First-principles data

compound & space group & system & method & formation enthalpy [eV atom⁻¹] & measured \\
\hline
As2SiWO8 & Pm & - & rev-vdW-DF2 & -1.82 & - \\
Fe6NiPt & P4/mmm & - & GGA-PBEsol & 0.01 & - \\
cubic PTO & - & Pmmm prior to relaxation & r²SCAN & -2.56 & PbTiO3 (macedonite, P4mm): formation enthalpy -1198.7 kJ/mol (298.15 K) \\
N2ScY & P3m1 & - & GGA-PBE & -1.90 & - \\